DFT results

rev-vdW-DF2 run on the reaction CoH(PF3)4* → Co(PF3)4* + H* on Co/Si-terminated CoSi2(110) (remark: this method puts whole depositions too far uphill) finished: surface reaction energy ΔE, each adsorbate in its own cell = 0.33 eV
HSE06 run on alpha-Al2O3, complex formed by N replacing O and an O vacancy defect, M_tot = 1 μ_B at q = +2, M_tot = 0 μ_B at q = +1, metastable state at q = +1 (remark: such energies were too low in their lab check) finished: vertical photoluminescence energy for electron capture at charge +2 = 4.54 eV, vertical absorption energy for exciting an electron from the defect at charge +1 to the conduction band = 7.63 eV, photon energy of vertical emission on hole capture at charge +1, if radiative = 0.48 eV, vertical photoionization energy for hole emission from charge state +2 = 3.57 eV